| formula | system | theory | remark | result |
|---|---|---|---|---|
| a Si vacancy near the interface of SiO2 on Si(001) (model 3) | 0.5 Å into the Si from interface 1, at a site bonded to 4 Si | HSE | one site in one model; one charge is only metastable; includes a wider rearrangement of the stack; this method missed its lab check; includes rebonding | vertical level above valence band of Si (charge -1 to 0) 1.07 eV; relaxation energy after the vertical transition (charge -1 to 0) 0.83 eV; mass-weighted displacement ΔQ between the charge states (0/-1) 11.0 amu^½ Å |
| interstitial hydrogen near the interface between Si3N4 and Si(001) | distance to interface 1 = 0.4 Å, in a-Si3N4, CN(N) = 1 at q = +1, CN(Si) = 1 at q = -1 | HSE | one site in one model; one charge is only metastable; its rebonding leaves an atom further out short of a bond; its depth differs with its charge; this method missed its lab check; includes rebonding | vertical level above valence band of Si (charge 0 to +1) 0.12 eV; relaxation energy after the vertical transition (charge 0 to +1) 1.61 eV; mass-weighted displacement ΔQ between the charge states (+1/0) 6.0 amu^½ Å |
| V_Si near the interface of HfO2/SiO2 on Si(110) | interface 1: upper (110) face of Si next to SiO2, distance into Si: 2.8 Å, site coordination: 4 Si | HSE | one site in one model; one charge is only metastable; this method missed its lab check | vertical level above valence band of Si (charge 0 to -1) 1.59 eV; relaxation energy after the vertical transition (charge 0 to -1) 0.17 eV; vertical level above valence band of Si (charge -1 to 0) 1.21 eV; relaxation energy after the vertical transition (charge -1 to 0) 0.22 eV; mass-weighted displacement ΔQ between the charge states (0/-1) 2.6 amu^½ Å |